Crystal & System & Method & Remark & Result \\
\hline
hydrogen-passivated Si0.5Ge0.5(100)-2×1 surface (one H on each dimer atom) & surface Si atom (bonded to H, Si and Ge, and to N of the adsorbate; level with the adsorbate-free surface's top heavy atom) beside reacted Sn(NMe2)4 (split into C6H18N3Sn (on Ge) and C2H6N (on Si)), areal coverage of 0.82 per square nanometer & r2SCAN+rVV10 & one random arrangement of the alloy; other products may be lower & bond length d(Si-H) 1.50 Å; silicon–silicon bond length 2.36 Å; bond length d(Si-Ge) 2.39 Å; silicon–nitrogen bond distance to the adsorbate 1.73 Å \\
NH2/NH-terminated β-Si3N4(0001) with 6.0 NH2 nm⁻² and 6.0 NH nm⁻² & Si atom (in C2H7NSi; bonded to H and N, and to 2 N of the surface) of the adsorbed product of the step N-H* + N-SiH(NMe2)2* → (N)2SiH(NMe2)* + HNMe2 (earlier: SiH(NMe2)3 binds at N-H and loses NMe2 as HNMe2), areal coverage of 0.67 per square nanometer & r2SCAN+rVV10 & the product may have lower forms & bond length d(Si-H) 1.47 Å; bond length d(Si-N) 1.73 Å; minimum Si–N bond distance to the substrate 1.73 Å; largest Si(adsorbate)–N(surface) bond distance 1.78 Å; vertical offset Δz from the highest non-H atom of the pre-adsorption surface 0.1 Å \\
dimerized Si(100) (2×1) with a monolayer of H, one on each dimer atom & surface Si atom (bonded to H and 2 Si, and to F of the adsorbate; 0.1 Å above the adsorbate-free surface's top heavy atom; one of 2 alike) beside reacted XeF2 (split into Xe (with no bond to the surface) and 2 × F (on Si)), areal coverage of 0.85 per square nanometer & r2SCAN+rVV10 & other products may be lower & bond length d(Si-H) 1.48 Å; silicon–silicon bond length 2.35 Å; silicon–fluorine bond distance to the adsorbate 1.62 Å \\